Computed values

compound & symmetry & system & theory & result \\
\hline
Y5Co2Si & Fmmm & - & HISS & N(E) within ~0.4 eV of E_F 0.560 states/eV per atom \\
Ga3Sc10Sb3 & P-62m & neutral Sc_Sb defect, 32-atom supercell & rMS-RPBEl & N(E) within ~0.4 eV of E_F 0.848 states/eV per atom \\
Zr3IrRhNiAl3 & P3 & neutral Al-on-Zr antisite, 27-atom cell & DFT-LDA & N(E) within ~0.4 eV of E_F 0.557 states/eV per atom \\
Zr2Ta3NbN2 & P4mm & - & r²SCAN+D3(BJ)-ATM & N(E) within ~0.4 eV of E_F 0.617 states/eV per atom; ΔH_mix relative to ZrNb2N (P4/nmm) and ZrTa2N (P4/nmm) 0.395 meV atom⁻¹ \\
Sc6GeS5 & C2/m & - & GGA-PBEsol & N(E) within ~0.4 eV of E_F 0.436 states/eV per atom \\
Pd4Pt2B & Fddd & - & TM & N(E) within ~0.4 eV of E_F 0.997 states/eV per atom \\
Sn4PdPt & P4/mmm & Cu_Pt defect, on 1 of 4 sublattice sites & HSEsol & N(E) within ~0.4 eV of E_F 0.296 states/eV per atom \\
IrLi2Si3 & P63/mmc & - & MS-PBEl & N(E) within ~0.4 eV of E_F 0.275 states/eV per atom \\
Mg3Y3RhPd2 & P31m & neutral Pd vacancy, 27-atom cell & HISS & N(E) within ~0.4 eV of E_F 0.576 states/eV per atom \\
Ba5Al6 & P-6m2 & neutral Ba vacancy (16-fold site), 33-atom cell & HSE & N(E) within ~0.4 eV of E_F 0.618 states/eV per atom \\
PtZrSe2Te2 & P3m1 & I_Se defect (next to 3 Zr), on 1 of 8 sublattice sites & vdW-DF-C09 & N(E) within ~0.4 eV of E_F 0.320 states/eV per atom \\
NiCo2Ir & P4/mmm & - & r²SCAN & N(E) within ~0.4 eV of E_F 0.837 states/eV per atom; spin polarization near the Fermi level -41.72 %; maximum atom-resolved spin moment 2.113 Bohr magnetons \\
ScBiFe2O6 & R3 & Co substituting for Fe (site 2 of 2), 12.5% Co & r²SCAN & N(E) within ~0.4 eV of E_F 0.044 states/eV per atom; spin polarization near the Fermi level -60.88 %; cell spin magnetic moment 35 Bohr magnetons; maximum atom-resolved spin moment 3.883 Bohr magnetons \\
Cu9ZnGa2 & P4/mmm & neutral Zn-on-Cu antisite (site 1 of 4), 48-atom cell & HSE & N(E) within ~0.4 eV of E_F 0.215 states/eV per atom \\
Mn6GaGe & P-6m2 & - & r²SCAN & N(E) within ~0.4 eV of E_F 0.739 states/eV per atom; spin polarization near the Fermi level -42.65 %; maximum atom-resolved spin moment 3.635 Bohr magnetons \\
Pd3Ni3GeSi2 & P-62m & - & r²SCAN & N(E) within ~0.4 eV of E_F 0.286 states/eV per atom \\